| compound | symmetry | experimental value | functional | calculated smallest direct band-gap energy Eg,dir [eV] |
|---|---|---|---|---|
| Y3FeO6 | R3 | - | DFT-HSE06 | 4.17 |
| BPS3 | P213 | - | DFT-HSE06 | 3.70 |
| RbGaSe2 | I-42d | - | DFT-HSE06 | 2.69 |
| TlSe-type In0.5Ga0.5Te | I4/mcm | - | DFT-r2SCAN | 0.06 |
| Na3CoO4 | Pmn21 | - | r2SCAN+U | 0.93 |
| OsNCl4 | Cmc21 | - | DFT-r2SCAN | 0.88 |
| Rb3SbSe2F4 | C2 | - | DFT-HSE06 | 2.67 |
| paraelectric BaAl2O4 | - | BaAl2O4 (P63): band gap = 5.8 eV (approximate) | DFT-PBE | 4.14 |
| KN3 | R-3m | - | DFT-HSE06 | 5.70 |
| ordered Sc0.25Al0.75N | Pm | - | DFT-HSE06 | 5.07 |
| Hg2Au3Sc3S8 | R-3m | - | r2SCAN+rVV10 | 0.46 |
| Na5InS4 | I-42d | - | DFT-r2SCAN | 2.26 |